Simulation summary

| compound | system | theory | remark | result |
|---|---|---|---|---|
| amorphous In-Ga oxide (In:Ga = 1:1) | O atom (bonded to 3 In and 1 Ga; 2.89 Å from the defect) at an O vacancy holding one H (charge +1; as H on metal; the missing O was bonded to 3 In; nearest metals In at 2.0 Å, In at 2.2 Å, In at 2.5 Å, Ga at 3.4 Å and In at 3.4 Å) | r2SCAN | such values missed their lab check; a learned potential made the glass | quadrupole coupling C_Q of ¹⁷O 0.72 MHz; field-gradient asymmetry η 0.26 |
| amorphous Si$_{3}$N$_{4}$ film surface with NH$_{2}$ and NH site densities of 4.3 and 4.3 nm⁻², respectively | reaction [CH3O3S]* + Hf(NMe2)4 → NMe2* + [CH3O3S]Hf(NMe2)3 (Hf(NMe2)4 = tetrakis(dimethylamido)hafnium) at a full inhibitor layer of methanesulfonic acid (bound by MeSO3H + NH2* → CH3SO3* + NH3; 3.4 per nm²), less one molecule per cell,, 1.16 nm² surface unit cell | rev-vdW-DF2//r2SCAN+rVV10 | not checked against measurements; its edge-sharing tetrahedra may be unusually reactive; one patch of a glass that a learned potential made; the slab has a lower form | reaction energy (from the separated reactants to the adsorbed products) -1.27 eV |